Calculated properties

Hf2Ti2SnS10, ultrathin sheet by HISS -> calculated widest gap near the Fermi level 1.900 eV, calculated gap between filled and empty levels 1.900 eV
CrIn2S4 in Imma by HSE06 -> calculated band gap 0.00 eV
RhNiP in P4/nmm, (100) surface, 6.9 Å film by HSE06 (remark: doubtful: it includes the strain energy of another functional's geometry) -> surface energy 1.92 J/m²
Mg5Ni3O8 in R-3m, neutral vacant O site (Va_O) (next to 3 Mg and 3 Ni), 32-atom cell by PBEsol+DMFT -> largest lasting moment of a d shell in the paramagnet 1.890 μB, largest instantaneous moment of a d shell 1.917 μB